DFT (r2SCAN) gives Zr3N4 (space group R-3m) a mean vibrational wavenumber of the Zr sublattice of 200 cm-1 and a mean vibrational wavenumber of the N sublattice of 498 cm-1. DFT (r2SCAN) predicts that Sr4PtTi3O12 (space group P4/m) has a mean vibrational wavenumber of the Sr sublattice of 129 cm-1, a mean vibrational wavenumber of the Pt sublattice of 206 cm-1, a mean vibrational wavenumber of the Ti sublattice of 304 cm-1 and a mean vibrational wavenumber of the O sublattice of 405 cm-1. DFT (r2SCAN) predicts that Cr4GeSe8 (space group F-43m) has a mean vibrational wavenumber of the Cr sublattice of 218 cm-1, a mean vibrational wavenumber of the Ge sublattice of 179 cm-1 and a mean vibrational wavenumber of the Se sublattice of 150 cm-1. DFT (r2SCAN) predicts that Pm2O3 (space group P-3m1) has a mean vibrational wavenumber of the Pm sublattice of 146 cm-1 and a mean vibrational wavenumber of the O sublattice of 379 cm-1. r2SCAN+rVV10 predicts that Pb2Ti3O8 (space group C2/m) has a mean vibrational wavenumber of the Pb sublattice of 83 cm-1, a mean vibrational wavenumber of the Ti sublattice of 282 cm-1 and a mean vibrational wavenumber of the O sublattice of 413 cm-1. DFT (r2SCAN) gives Mg2GeO4 (space group Imma) a mean vibrational wavenumber of the Mg sublattice of 360 cm-1, a mean vibrational wavenumber of the Ge sublattice of 275 cm-1 and a mean vibrational wavenumber of the O sublattice of 488 cm-1. r2SCAN+rVV10 gives AlGeSe (space group R-3m) a mean vibrational wavenumber of the Al sublattice of 292 cm-1, a mean vibrational wavenumber of the Ge sublattice of 196 cm-1 and a mean vibrational wavenumber of the Se sublattice of 140 cm-1. DFT (r2SCAN) predicts that matlockite-type SmOCl has a mean vibrational wavenumber of the Sm sublattice of 137 cm-1, a mean vibrational wavenumber of the O sublattice of 432 cm-1 and a mean vibrational wavenumber of the Cl sublattice of 164 cm-1. DFT (r2SCAN) gives Co2MnSe4 (space group Fd-3m) a mean vibrational wavenumber of the Co sublattice of 237 cm-1, a mean vibrational wavenumber of the Mn sublattice of 180 cm-1 and a mean vibrational wavenumber of the Se sublattice of 172 cm-1. DFT (r2SCAN) gives LaPd2As2 (space group I4/mmm) a mean vibrational wavenumber of the La sublattice of 95 cm-1, a mean vibrational wavenumber of the Pd sublattice of 87 cm-1 and a mean vibrational wavenumber of the As sublattice of 156 cm-1. DFT (r2SCAN) predicts that RhPSe (space group P213) has a mean vibrational wavenumber of the Rh sublattice of 204 cm-1, a mean vibrational wavenumber of the P sublattice of 348 cm-1 and a mean vibrational wavenumber of the Se sublattice of 207 cm-1. r2SCAN+U gives Ag6MnF12 (space group R-3) an average phonon wavenumber of 201 cm-1, an equivalent Debye temperature for the first phonon frequency moment of 385 K, a largest phonon band gap of 68 cm-1, a zero-point vibrational energy (ZPVE) of 37.3 meV per atom and a gravimetric heat capacity at constant volume (298 K) of 0.459 kJ/(kg K). DFT (r2SCAN) predicts that Gd3CuSiS7 (space group P63) has a mean vibrational wavenumber of the Gd sublattice of 101 cm-1, a mean vibrational wavenumber of the Cu sublattice of 148 cm-1, a mean vibrational wavenumber of the Si sublattice of 397 cm-1 and a mean vibrational wavenumber of the S sublattice of 253 cm-1. r2SCAN+rVV10 predicts that Ba3InS4Cl (space group I4/mcm) has a mean vibrational wavenumber of the Ba sublattice of 83 cm-1, a mean vibrational wavenumber of the In sublattice of 139 cm-1, a mean vibrational wavenumber of the S sublattice of 199 cm-1 and a mean vibrational wavenumber of the Cl sublattice of 143 cm-1. r2SCAN+rVV10 gives ordered Cd0.25Zn0.75Se (space group P-4m2) a mean vibrational wavenumber of the Cd sublattice of 104 cm-1, a mean vibrational wavenumber of the Zn sublattice of 146 cm-1 and a mean vibrational wavenumber of the Se sublattice of 160 cm-1. DFT (r2SCAN) gives Al7C3N3 (space group P63mc) a mean vibrational wavenumber of the Al sublattice of 386 cm-1, a mean vibrational wavenumber of the C sublattice of 667 cm-1 and a mean vibrational wavenumber of the N sublattice of 555 cm-1. r2SCAN+U gives TiVO3 (space group R3c) a mean vibrational wavenumber of the Ti sublattice of 289 cm-1, a mean vibrational wavenumber of the V sublattice of 268 cm-1 and a mean vibrational wavenumber of the O sublattice of 435 cm-1. r2SCAN+U gives CaMoO3 (space group P21/c) a mean vibrational wavenumber of the Ca sublattice of 206 cm-1, a mean vibrational wavenumber of the Mo sublattice of 249 cm-1 and a mean vibrational wavenumber of the O sublattice of 413 cm-1. DFT (r2SCAN) predicts that RuOF (space group P42/m) has a mean vibrational wavenumber of the Ru sublattice of 242 cm-1, a mean vibrational wavenumber of the O sublattice of 521 cm-1 and a mean vibrational wavenumber of the F sublattice of 313 cm-1. r2SCAN+rVV10 predicts that Hg3BeSe4 (space group I-42m) has an average phonon wavenumber of 152 cm-1, an equivalent Debye temperature for the first phonon frequency moment of 291 K, a largest phonon band gap of 240 cm-1, a zero-point vibrational energy (ZPVE) of 28.2 meV per atom and a gravimetric heat capacity at constant volume (298 K) of 0.201 kJ/(kg K). r2SCAN+U predicts that AgFeV2O7 (space group P-1) has a mean vibrational wavenumber of the Ag sublattice of 82 cm-1, a mean vibrational wavenumber of the Fe sublattice of 231 cm-1, a mean vibrational wavenumber of the V sublattice of 410 cm-1 and a mean vibrational wavenumber of the O sublattice of 415 cm-1. r2SCAN+rVV10 predicts that SrCaMgAs2 (space group Cmc21) has a mean vibrational wavenumber of the Sr sublattice of 103 cm-1, a mean vibrational wavenumber of the Ca sublattice of 181 cm-1, a mean vibrational wavenumber of the Mg sublattice of 247 cm-1 and a mean vibrational wavenumber of the As sublattice of 139 cm-1. DFT (r2SCAN) gives ScTe (space group P63/mmc) a mean vibrational wavenumber of the Sc sublattice of 165 cm-1 and a mean vibrational wavenumber of the Te sublattice of 115 cm-1. DFT (r2SCAN) gives Ba2YCu3O7 (space group Pmmm) an average phonon wavenumber of 269 cm-1, an equivalent Debye temperature for the first phonon frequency moment of 517 K, a largest phonon band gap of 0 cm-1, a zero-point vibrational energy (ZPVE) of 50.1 meV per atom and a gravimetric heat capacity at constant volume (298 K) of 0.414 kJ/(kg K). Measurements on it find a Debye temperature of 410 K (calorimetric, C/T vs T^2 fit, T^2 = 25-81 K^2, Schottky part omitted, low-temperature specific heat). DFT (r2SCAN) gives HfNiSi (space group Pnma) a mean vibrational wavenumber of the Hf sublattice of 132 cm-1, a mean vibrational wavenumber of the Ni sublattice of 194 cm-1 and a mean vibrational wavenumber of the Si sublattice of 351 cm-1. DFT (r2SCAN) predicts that Fe2TiSi (space group Fm-3m) has a mean vibrational wavenumber of the Fe sublattice of 273 cm-1, a mean vibrational wavenumber of the Ti sublattice of 301 cm-1 and a mean vibrational wavenumber of the Si sublattice of 344 cm-1. DFT (r2SCAN) predicts that FePd5 (space group P-62m) has a mean vibrational wavenumber of the Fe sublattice of 143 cm-1 and a mean vibrational wavenumber of the Pd sublattice of 145 cm-1. DFT (r2SCAN) gives Sm2MnGa6 (space group Fm-3m) a mean vibrational wavenumber of the Sm sublattice of 108 cm-1, a mean vibrational wavenumber of the Mn sublattice of 202 cm-1 and a mean vibrational wavenumber of the Ga sublattice of 151 cm-1. r2SCAN+rVV10 predicts that RbIn3S5 (space group P2/m) has a mean vibrational wavenumber of the Rb sublattice of 63 cm-1, a mean vibrational wavenumber of the In sublattice of 120 cm-1 and a mean vibrational wavenumber of the S sublattice of 229 cm-1. DFT (r2SCAN) predicts that AgRuO4 (space group I41/a) has a mean vibrational wavenumber of the Ag sublattice of 79 cm-1, a mean vibrational wavenumber of the Ru sublattice of 244 cm-1 and a mean vibrational wavenumber of the O sublattice of 395 cm-1. r2SCAN+U gives layered LiCrO2 (space group R-3m) a mean vibrational wavenumber of the Li sublattice of 337 cm-1, a mean vibrational wavenumber of the Cr sublattice of 326 cm-1 and a mean vibrational wavenumber of the O sublattice of 471 cm-1. DFT (r2SCAN) predicts that Na3AuS2 (space group R-3c) has a mean vibrational wavenumber of the Na sublattice of 156 cm-1, a mean vibrational wavenumber of the Au sublattice of 82 cm-1 and a mean vibrational wavenumber of the S sublattice of 214 cm-1.